| Crystal | Space group | Case | Theory | Remark | Result | observed |
|---|---|---|---|---|---|---|
| tetragonal tungsten bronze K2TbNb5O15 | - | (101) facet | r2SCAN | perhaps lowered by a distortion | surface formation energy 0.93 J/m^2 | - |
| tetragonal V2O5 | #129 | - | r2SCAN+rVV10 | - | density ρ 3.44 g/cc; E_coh 5.95 eV per atom | V2O5 (Pmmn): density = 3.357 g/cm³, cohesive energy = 5.6292 eV per atom (0 K) |